crystal & space group & method & remark & formation energy from the elements [eV atom⁻¹] \\
\hline
W3Mo2Si10 & C2/m & rVV10 & doubtful: it includes the strain energy of another functional's geometry & -0.3 \\